With LAK, we obtain for Zr3RhGa5 [P-62m] a density of states within about 0.2 eV of the Fermi level of 0.343 states/eV per atom.
With DFT-LDA, we obtain for Sc2SbTe [R-3m] a density of states within about 0.2 eV of the Fermi level of 0.498 states/eV per atom and a mean Fermi velocity of 5.114 10⁵ m/s.
With DFT (PBEsol), we obtain for MoPt5 [Cmmm] (using the FePt5 cell parameters) a density of states within about 0.2 eV of the Fermi level of 1.054 states/eV per atom.
Calculations on Sc3Ru2Zn [P4/mmm] with HISS yield a density of states within about 0.2 eV of the Fermi level of 0.524 states/eV per atom.
With DFT (PBEsol), we obtain for NbVW [P-3m1] (+5.4% [0001]/[1-100] shear strain) a density of states within about 0.2 eV of the Fermi level of 1.043 states/eV per atom, an energy relative to the unstrained cell of 8.886 meV/atom and a shear stress of 3.869 GPa.
Calculations on Ti3ReNi2 [P4/mmm] (+3% uniaxial strain along [100], other dimensions held) with HSE06 hybrid DFT yield a density of states within about 0.2 eV of the Fermi level of 0.709 states/eV per atom, an energy relative to the unstrained cell of 12.21 meV/atom and a uniaxial stress, positive in tension of 9.054 GPa.
Calculations on V4CN3 [Cmm2] with WC yield a density of states within about 0.2 eV of the Fermi level of 0.584 states/eV per atom.
Calculations on HfTiCu [I4mm] (uniaxial [100] strain of -1.5%) with DFT (PBEsol) yield a density of states within about 0.2 eV of the Fermi level of 0.582 states/eV per atom, a mean Fermi velocity of 3.468 10⁵ m/s, an energy relative to the unstrained cell of 1.610 meV/atom and a uniaxial stress, positive in tension of -2.165 GPa.
With rSCAN, we obtain for BaCuGa [P-6m2] (on the lattice of BaPdGa) a density of states within about 0.2 eV of the Fermi level of 1.039 states/eV per atom and a mean Fermi velocity of 3.470 10⁵ m/s.
With LDA (VWN), we obtain for CaScS2 [P63/mmc] (using the CaYS2 cell parameters) a density of states within about 0.2 eV of the Fermi level of 0.513 states/eV per atom.
With DFT-LDA, we obtain for ZrVW4 [F-43m] (on the lattice of ZrNbW4) a density of states within about 0.2 eV of the Fermi level of 0.695 states/eV per atom.
Calculations on BaAu2 [P6/mmm] with PBEsol+SOC (remark: doubtful) yield a density of states within about 0.2 eV of the Fermi level of 0.407 states/eV per atom and a mean Fermi velocity of 5.471 10⁵ m/s.
With r2SCAN+D3(BJ)+SOC, we obtain for MoWGe2Si2 [C2/m] a density of states within about 0.2 eV of the Fermi level of 0.104 states/eV per atom.
Calculations on HfNbAs [P4/nmm] with AM05 yield a density of states within about 0.2 eV of the Fermi level of 0.562 states/eV per atom.
Calculations on SiZrCN [R3m] (on the lattice of AlZrCN) with OFR2 yield a density of states within about 0.2 eV of the Fermi level of 0.358 states/eV per atom and a mean Fermi velocity of 4.790 10⁵ m/s.
With mBEEF, we obtain for SrPtP [P-6m2] a density of states within about 0.2 eV of the Fermi level of 0.403 states/eV per atom and a mean Fermi velocity of 6.657 10⁵ m/s.
Calculations on ThCr2Si2-type SrCo2Si2 [I4/mmm] (+1% biaxial (001) strain at constant perpendicular cell length) with SOGGA yield a density of states within about 0.2 eV of the Fermi level of 0.526 states/eV per atom, an energy relative to the unstrained cell of 2.792 meV/atom and a mean in-plane stress, positive in tension of 2.752 GPa.
With PBEsol+SOC, we obtain for Hf2MnFeRu4 [I4/mmm] a density of states within about 0.2 eV of the Fermi level of 0.711 states/eV per atom, a largest spin moment on one atom of 3.282 μB and a largest orbital moment on one atom, in size of 0.096 μB.
Calculations on MoAu [Pmmn] with rMS-RPBEl yield a density of states within about 0.2 eV of the Fermi level of 0.613 states/eV per atom and a mean Fermi velocity of 4.370 10⁵ m/s.
Experiment gives MnNi2Ga (tetragonal martensite) an ordered moment of 2.83 μB (for Mn, extrapolated to 0 K by fit, polarised neutron scattering). Calculations on MnNi2Ga [P4/mmm] with r2SCAN+rVV10 yield a density of states within about 0.2 eV of the Fermi level of 0.331 states/eV per atom, a mean Fermi velocity of 5.579 10⁵ m/s, a spin polarisation near the Fermi level of -19.59 % and a largest spin moment on one atom of 3.733 μB.
With r2SCAN+SOC, we obtain for HfRu2B2 [I4/mmm] (P = 12 GPa) a density of states within about 0.2 eV of the Fermi level of 0.555 states/eV per atom.
With rev-vdW-DF2, we obtain for Sr4PtAu [P4/mmm] a density of states within about 0.2 eV of the Fermi level of 0.612 states/eV per atom.
With TM, we obtain for Ga3BN2P2 [P3m1] a density of states within about 0.2 eV of the Fermi level of 0.058 states/eV per atom.
With PBEsol+SOC, we obtain for Eu2Pd3 [Immm] a density of states within about 0.2 eV of the Fermi level of 2.959 states/eV per atom, a largest spin moment on one atom of 6.468 μB and a largest orbital moment on one atom, in size of 0.489 μB.